Simulation summary

According to r2SCAN, ScAlF₆ (R-3) (temperature: 300) has a lattice thermal conductivity along c at 300 K by the Boltzmann equation in r2SCAN of 6.86 W/(m K).
According to HSEsol, Ba₃SnS (Pnma) has a calculated band gap of 1.05 eV.
According to HSE06+D3, TlTiTaO₅ (Pnma) has a volume of 14.7 Å³/atom.
At the r2SCAN level, LaMgZnNbN4 (I-4) shows a bulk modulus of 123 GPa.
According to r2SCAN, Fe₅AlS₈ (R-3m) has a largest atomic moment of 3.33 μB, a magnetisation of 0.14 T, a size of the spin polarisation at Fermi level of 96 % and a lead of parallel spins over the best other order of -349 meV per magnetic atom.
At the anisotropic Eliashberg theory in r²SCAN level, TiNb₃V₇Mo (P3m1) shows a superconducting temperature by anisotropic Eliashberg theory in r2SCAN, with any correction for spin-orbit coupling of 0.6 K.
According to r2SCAN, CsHgSb (I4/mmm) has a calculated least direct gap of 0.90 eV and a calculated band gap with spin-orbit coupling of 0.59 eV.
According to PBEsol, with HSE06's band energies, WMoS₄ (P-6m2) (carriers: holes) has an acoustic phonons' share of the holes' resistance, to the nearest 5% of 60 % and a holes' density-of-states mass on HSE06's bands of 0.68 mₑ.